crystal; functional; result
InI (001) on YVO4 (100); r2SCAN+rVV10; "work of interfacial separation 0.601 J/m^2; d_min (film–substrate) 2.37 Å; interfacial dipole energy 0.121 eV"
AlGaAs2 (100) [zincblende (110)] deposited on SnO2 (110), coincidence cell 3; r2SCAN+rVV10 with HSE06 band edges; "valence band discontinuity ΔEv (positive if higher in AlGaAs2) 2.63 eV; conduction band discontinuity ΔEc (positive if higher in AlGaAs2) 1.52 eV"